{"compound": "B2Al3P3Sb2", "space_group": "R3m", "method": "AM05", "calculated band gap [eV]": 0.00}
{"compound": "CsZnInBr5Cl", "space_group": "P1", "method": "LDA", "calculated band gap [eV]": 2.63}
{"compound": "TaAu2Ga", "space_group": "Cmmm", "method": "HSE06", "calculated band gap [eV]": 0.00}
{"compound": "Cs2ZnGeTe4", "space_group": "I-42m", "system": "on the lattice of Cs2ZnSnTe4", "method": "r²SCAN+SOC", "calculated band gap [eV]": 0.77}
{"compound": "TiPtCuZn", "space_group": "I-4m2", "method": "HSE06", "calculated band gap [eV]": 0.00}
{"compound": "YGaAl2N4", "space_group": "Pmm2", "method": "r²SCAN+SOC", "calculated band gap [eV]": 2.28}
{"compound": "TaSnSi2CGe3", "space_group": "Cm", "method": "r²SCAN+rVV10", "calculated band gap [eV]": 0.00}
{"compound": "Li3Cl2At", "space_group": "Imm2", "method": "r²SCAN+D3(BJ)", "calculated band gap [eV]": 3.86}
{"compound": "Hf2SnS3Se3", "space_group": "P3m1", "system": "(0001) biaxial strain, ε = -3%", "method": "rVV10", "calculated band gap [eV]": 0.00}
{"compound": "CaZn2SeO6", "space_group": "R-3", "system": "on the lattice of CaZn2TeO6", "method": "HSE06", "calculated band gap [eV]": 3.57}
{"compound": "Li2MgZnN2", "space_group": "R3m", "method": "LMBJ", "calculated band gap [eV]": 2.67}
{"compound": "A15 V3Sn", "system": "(001) biaxial strain, ε = +1%", "method": "HSE12", "calculated band gap [eV]": 0.00, "experimental value": "unstrained V3Sn (A15, Pm-3n): band gap = 0 eV (a metal, no gap)"}